{"compound": "YNi4Si", "space_group": "Cmmm", "system": "(110) top surface, current in that plane and perpendicular to [001], single crystal with fully diffuse surfaces, with the a axis shorter than b", "method": "r²SCAN + a Boltzmann size-effect model", "remark": "not checked against measurements; its bulk resistivity comes from a calculation that missed its lab check", "ρ_film (5 nm, 295 K) [uOhm cm]": 22.2, "ρ_film (10 nm, 295 K) [uOhm cm]": 18.0, "ρ_film (20 nm, 295 K) [uOhm cm]": 15.9}
{"compound": "isolated neutral Rb–Rh atom pair", "system": "lowest state found, classical two-body scattering using the repulsive portion of V(R), COM collision energy", "method": "scalar-relativistic LDA", "remark": "not checked against measurements", "diffusion cross-section Q⁽¹⁾ at E = 100 eV [Å²]": 4.52, "diffusion cross-section Q⁽¹⁾ at E = 300 eV [Å²]": 2.98, "diffusion cross-section Q⁽¹⁾ at E = 1000 eV [Å²]": 1.69, "diffusion cross-section Q⁽¹⁾ at E = 3000 eV [Å²]": 0.882}
{"compound": "CHCCHCC adsorbed on Mo(110)", "method": "rev-vdW-DF2", "q_Bader(ads) [e]": -2.23, "Δφ on adsorption at 1.12 nm² per adsorbate [eV]": -0.24, "upper end of the adsorbate's harmonic vibrational spectrum [cm^-1]": 3027}
{"compound": "the gas-phase reaction Al(CH3)ClF → AlClF + CH3", "method": "CCSD(T)//PBE0-D3(BJ)", "remark": "not checked against measurements", "molar enthalpy of reaction at 298 K [kJ mol⁻¹]": 351.3}
{"compound": "HF-induced In–O bond scission in In(OH)2(H2O)-OSi(OH)3 (a cluster representing indium silicate) in water", "system": "3 additional explicit water molecules, 1 M etchant, pathway in which the metal first binds the incoming group", "method": "LC-ωPBE-D3(BJ)/SMD//B3LYP-D4", "remark": "this method missed its lab check; includes the metal's uptake of water; the metal may hold too few waters; forms with a further bridge, which can be much lower, were left out", "ΔG(separated reactants → reactant complex) at 25 °C [kJ mol⁻¹]": -37.8, "ΔG of TS1 for In-F bond formation at 25 °C with respect to the separate reactants [kJ mol⁻¹]": -15.8, "ΔG for forming the first intermediate, with the bond unbroken and a new non-water ligand on the metal, from the separate reactants at 25 °C [kJ mol⁻¹]": -47.9, "Gibbs free energy of TS2 (2 H transfers) relative to the separated reactants at 25 °C [kJ mol⁻¹]": -23.6, "free energy of intermediate 2, with the bond unbroken and a new non-aqua ligand on the metal centre, relative to the isolated reactants at 25 °C [kJ mol⁻¹]": -30.5, "ΔG(TS3, In–O cleavage) vs. separated reactants at 25 °C [kJ mol⁻¹]": -13.8}
{"compound": "low-density a-InGaZnO4 model with ρ = 5.24 g·cm⁻³", "system": "Zn atom (bonded to 4 O at 1.89 to 2.10 Å), no defects, quench #7", "method": "DFT-r2SCAN", "remark": "such values missed their lab check; a learned potential made the glass", "⁶⁷Zn quadrupole coupling C_Q (eQV_zz/h) [MHz]": 25.8, "η (EFG)": 0.85}
{"compound": "bixbyite In2O3", "space_group": "Ia-3", "system": "Ti-vacancy pair (Ti(In)–V(In)), charge -1, spin 1/2, on the In site with 6 O at a mean 2.18 Å and the In site with 6 O at a mean 2.19 Å, about C1 symmetry, nucleus: In with 6 O at 2.16 to 2.20 Å, 2.2 Å from the atom with the most spin", "method": "r²SCAN on HSE06 geometries", "remark": "this charge is never the stable one", "quadrupolar coupling constant CQ of ¹¹⁵In [MHz]": 159, "N↑ − N↓ in the atom's Voronoi cell [electrons]": -0.006}
{"compound": "K_i in amorphous CaMgSi2O6", "system": "EF = Eg/2 above the VBM", "method": "r²SCAN+rVV10 on r²SCAN geometries", "remark": "not checked against measurements; a learned potential made the glass", "q of the most stable charge state [e]": 1}
{"compound": "Ge-Si oxidation reaction of Ge(OH)3-SiH3 (a molecular model of SiGe) with aqueous peroxyacetic acid", "system": "explicit solvation by 3 extra waters, 1 molar etchant, oxidation in more than one elementary step", "method": "r²SCAN-D4/SMD//B3LYP-D4", "remark": "this method missed its lab check", "ΔG(separated reactants → reactant complex) at 25 °C [kJ mol⁻¹]": 18.0, "free energy of activation from the separated reactants to the first transition state at 25 °C (Si–O bond formation with 2 hydrogen transfers) [kJ mol⁻¹]": 61.8, "free energy at 25 °C of the 1st intermediate, before bond scission, taking the separated reactants as zero [kJ mol⁻¹]": 58.7, "Gibbs free energy of the second transition state (H transfer) relative to the separated reactants at 25 °C [kJ mol⁻¹]": 55.9, "Gibbs energy of the second intermediate relative to the separated reactants (with the bond whole, 25 °C) [kJ/mol]": 60.6, "Gibbs energy of the third intermediate relative to the separated reactants (with the bond broken and nothing in its place, 25 °C) [kJ/mol]": 11.8}
{"compound": "amorphous SiO2 with 4.1 OH per nm²", "system": "CF3COOH adsorbed, 1.45 nm² cell", "method": "r²SCAN+rVV10", "remark": "one patch of a glass that a learned potential made; the slab has a lower form", "d(H_ads–O_surf), shortest [Å]": 1.69, "d(O_ads–H_surf), shortest [Å]": 1.75, "maximum O-H bond strain in the molecule on adsorption [%]": 3, "sum of the Bader net atomic charges over the adsorbed molecule [e]": -0.03}
{"compound": "the gas-phase dissociative ionization e⁻ + Ge(tBu)Cl3 → Ge(tBu)Cl2 + Cl⁺ + 2 e⁻", "method": "ωB97M-V//ωB97X-D3(BJ)", "remark": "not checked against measurements", "thermochemical threshold at 0 K [eV]": 16.99}
{"compound": "clean Pt(111) surface", "system": "one impact of a neutral 6.8 eV Xe atom, angle to normal: 30°, impact parameters: 1.38 Å and 1.86 Å (two top-layer Pt atoms), slab temperature: 0 K, depth origin: topmost host atom, positive downward", "method": "r²SCAN molecular dynamics", "remark": "one trajectory, not a mean", "slab kinetic energy at 368.6 fs [eV]": 1.62}
{"compound": "lone Cu adatom on the Zr-alloyed W(110) surface, with Zr in 25% of top-layer sites", "method": "transition-state theory on PBEsol with r²SCAN+rVV10's prefactor", "remark": "not checked against measurements; the added element's arrangement is assumed", "hopping rate per path in the easiest direction at 25 °C [s⁻¹]": 0.32, "hopping rate per path in the easiest direction at 100 °C [s⁻¹]": 130, "hopping rate per path in the easiest direction at 250 °C [s⁻¹]": 130000, "hopping rate per path in the easiest direction at 400 °C [s⁻¹]": 5.9e+06}
{"compound": "C2H6_ads → C2H5_ads + H_ads on silicon-terminated NiSi2(111)", "method": "RPBE//rev-vdW-DF2", "remark": "not checked against measurements", "ΔE of reaction with adsorbates at infinite separation [eV]": -0.17}
{"compound": "polar orthorhombic (Pca21) ZrO2 with Te on 3.12% of the cation sites", "system": "stress-free, one quasi-random Zr31TeO64 cell, uniform polarization reversal with oxygen crossing the cation planes, through Pbcm", "method": "r²SCAN+rVV10", "V‡ per cation site [Å^3]": 33.29, "calculated energy gap (at the transition state) [eV]": 3.60}
{"compound": "O in place of one Si atom 2.6 Å below the Si-terminated MnP-type RhSi(011) surface", "system": "axes b < a < c, O relaxes off the site", "method": "rev-vdW-DF2", "height of the oxygen atom over the uppermost atoms of the pristine surface [Å]": -2.73, "off-site relaxation distance of oxygen [Å]": 1.04, "shortest O–Si distance [Å]": 1.80, "shortest O–Rh distance [Å]": 2.12, "QTAIM charge of O [e]": -1.38, "greatest distance moved by a host atom [Å]": 0.44}
{"compound": "Zr–O bond-breaking reaction in the etching of ZrO2 by aqueous HF2⁻ with NH4⁺, modeled by the Zr(OH)3-OZr(OH)3 cluster", "system": "extra explicit H2O: 3, etchant: 1 mol/L, preassociated, pathway: metal binds incoming ligand first", "method": "PBE0-D3(BJ)/SMD//B3LYP-D4", "remark": "this method missed its lab check; rough, as its top isn't a saddle; the metal has fewer neighbors than in many solids, so may react far more easily than its film; the metal may hold too few waters; ωB97M-V's barriers on metals are below measured ones; forms with a further bridge, which can be much lower, were left out", "Gibbs free energy barrier at 25 °C (largest rise from the reactants or any preceding minimum) [kJ mol⁻¹]": 42.0, "log₁₀(k_TST/s⁻¹) per bond (25 °C, [preassociated etchant] = 1 M)": 5.4}
{"compound": "an O dangling bond (backed by two Al) with added H near the interface of amorphous Al2O3 on monolayer MoS2", "system": "1.2 Å into the amorphous Al2O3 from interface 1", "method": "HSE06+D3(BJ)", "remark": "one site in one model; a lower structure may be missing; not checked against measurements", "passivation reaction energy (negative if exothermic) exchanging atoms with H2 molecules (Fermi level at mid-gap of monolayer MoS2) [eV]": -2.52}
{"compound": "zinc-blende SiGe", "space_group": "F-43m", "system": "C on Si's site next to a vacancy of Si, an ordered alloy, charge +1, spin 1/2, about Cs symmetry, nucleus: Si with 4 Ge at 2.39 to 2.44 Å, 5.63 Å from the atom with the most spin", "method": "PBEsol on HSE06 geometries", "remark": "sensitive to the k-mesh", "N↑ − N↓ in the atom's Voronoi cell [electrons]": 0.018}
{"compound": "amorphous 2:1:1 indium-gallium-zinc oxide", "system": "O atom (bonded to 2 Ga and 2 Zn; 2.69 Å from the defect) at an O vacancy (charge 0; the missing O was bonded to 1 In and 2 Ga; nearest metals In at 1.5 Å, Ga at 1.7 Å, Ga at 2.8 Å, Zn at 3.2 Å and Zn at 3.3 Å)", "method": "DFT-r2SCAN", "remark": "not checked against measurements; a learned potential made the glass; with the core hole its sign may differ", "O 1s binding energy shift in the initial-state approximation, relative to the O mean in the pristine film [eV]": 0.49, "initial-state oxygen 1s core-electron binding energy minus that of the same atom without the defect [eV]": 0.00}
{"compound": "Si(111) with a single hydrogen atom chemisorbed on each first-layer silicon atom", "system": "etch step (*Si)SiH2Cl + HCl(g) → *SiH + SiH2Cl2(g) (HCl breaking the last Si-Si back bond), 1.15 nm² surface cell", "method": "transition-state theory on RPBE//r²SCAN+rVV10", "remark": "r2SCAN+rVV10 missed its lab check on barriers", "decadic logarithm of the barrier-crossing frequency per vacant site in s⁻¹ from the gas at 1 Torr and 25 °C": -26.1, "decadic logarithm of the barrier-crossing frequency per vacant site in s⁻¹ from the gas at 1 Torr and 250 °C": -13.9, "decadic logarithm of the barrier-crossing frequency per vacant site in s⁻¹ from the gas at 1 Torr and 600 °C": -7.3}
{"compound": "O-for-N substitution in the TiN(001)/a-HfO2/TiN(001) stack", "system": "in the electrode, 4.2 Å from interface 1, coordinated by 6 Ti, 8.6×10¹³ cm⁻²", "method": "DFT-PBEsol", "remark": "one site in one model", "oxygen Bader charge [e]": -1.40}
{"compound": "hydroxylated (-111) surface of monoclinic HfO2 with 2.3 terminal and 2.3 bridging OH groups per nm²", "system": "C atom (in C12H15HfO; bonded to H, 2 C and Hf; one of 8 alike) of the adsorbed product of the step O-Hf(MeCp)2(OMe)* + H2O → O-Hf(MeCp)2(OH)* + MeOH (earlier: Hf(MeCp)2Me(OMe) binds at O-H and loses Me as CH4), θ = 0.76 nm⁻²", "method": "r²SCAN+rVV10", "remark": "the product may have lower forms", "C-H bond distance [Å]": 1.08, "smallest bond length d(C–C) [Å]": 1.41, "maximum bond distance r_max(C–C) [Å]": 1.42, "C-Hf bond distance [Å]": 2.55, "vertical distance above the highest heavy atom of the adsorbate-free surface [Å]": 3.5}
{"compound": "the reaction Al(CH3CH(CH2)CH3)2(acac)* → Al(CH3CH(CH2)CH3)(acac)* + CH3CH(CH2)CH3* on Al-terminated θ-CuAl2(001)", "system": "acac: acetylacetonate", "method": "r²SCAN+rVV10//rev-vdW-DF2", "remark": "this method puts whole depositions too far uphill", "ΔE of reaction with adsorbates at infinite separation [eV]": -0.40}
{"compound": "TiSi2", "space_group": "Cmcm", "system": "Ti-rich by 0.2 at.%", "method": "PBEsol + dilute-defect thermodynamics", "remark": "the same calculation in r2SCAN missed its lab check on diffusion in compounds; a lower path may exist", "apparent activation energy for diffusion parallel to c by the Ti vacancy mechanism at 300 °C, formation and migration energies combined [eV]": 6.66, "effective diffusion activation energy parallel to c at 300 °C, divacancy mechanism, including formation and migration terms [eV]": 5.13, "c-axis effective activation energy for diffusion mediated by Ti interstitials at 300 °C, E_f + Em [eV]": 5.52}
{"compound": "F2 on fluorinated alpha-Al2O3(0001) with 15.3 bridge-bonded F per nm²", "system": "non-dissociative adsorption, θ = 0.73 nm⁻²", "method": "r²SCAN+rVV10", "surface deformation energy [eV]": 0.00, "adsorbate deformation energy [eV]": 0.00, "interaction energy of the deformed adsorbate and surface [eV]": -0.12, "non-local dispersion part of the adsorption energy [eV]": -0.08, "ΔZPVE upon adsorption [eV]": 0.02, "highest normal-mode wavenumber of the adsorbate in the harmonic approximation [cm^-1]": 1045}
{"compound": "pristine TiN(100)", "system": "MoOCl4 adsorbed on a full inhibitor layer of acetylacetone (enol) (bound by Hacac → C5H7O2* + ½ H2; 3.4 per nm²), 1.78 nm² supercell", "method": "optB88-vdW//r²SCAN+rVV10", "remark": "not checked against measurements; its electronic state is in doubt; the adsorbed precursor is ionized, so this holds only at about one per cell", "energy of molecular adsorption, with negative values meaning bound [eV]": -2.48}
{"compound": "wurtzite GaN", "system": "B-N pair (B(Ga)–N(i)), defect charge +1, total spin 1, approximate point group Cs", "method": "r²SCAN on HSE06 geometries", "remark": "such values missed their lab check; not corrected for spin contamination", "axial ZFS DSS from the spin-spin interaction alone [MHz]": 16437, "spin-spin ZFS parameter abs(ESS) [MHz]": 249}
{"compound": "pristine AlN(10-10)", "system": "surface N atom (bonded to H and 3 Al; level with the adsorbate-free surface's top heavy atom) beside reacted HCl (split into Cl (on Al) and H (on N)), θ = 1.08 nm⁻²", "method": "r²SCAN on r²SCAN+rVV10 geometries", "remark": "other products may be lower", "Bader atomic charge q(N) in the electronic ground state [e]": -2.03, "N Bader charge (core-hole state, incl. hole charge) [e]": -1.60}
{"compound": "reaction CH3C(CH2)C(CH3)CH3* → dmbd* + H* on Ru(10-15)", "system": "dmbd: 2,3-dimethylbutadiene", "method": "optB88-vdW//rev-vdW-DF2", "remark": "the same calculation in rev-vdW-DF2 missed its lab check", "ETS − EIS, with the adsorbed reactant as initial state [eV]": 0.09}
{"compound": "MoO2I2 adsorbed on Si-terminated Mo5Si3(110)", "method": "detailed balance with unit sticking on RPBE//rev-vdW-DF2", "remark": "the same calculation in rev-vdW-DF2 missed its lab check on binding energies", "desorption rate constant at 200 °C, log10(k/s⁻¹)": 3.3, "desorption rate constant at 300 °C, log10(k/s⁻¹)": 5.9, "desorption rate constant at 400 °C, log10(k/s⁻¹)": 7.7}
{"compound": "Cu", "space_group": "Fm-3m", "system": "(211) surface, 15.3 Å thick slab, relaxed (1×1) surface cell, cleaved between planes 0.73 Å apart, topmost Cu atom", "method": "DFT-r2SCAN", "outward displacement from the ideal bulk position [Å]": -0.13, "in-plane displacement from the bulk position [Å]": 0.03, "Bader charge [e]": -0.03, "nearest-neighbour Cu-Cu distance [Å]": 2.435}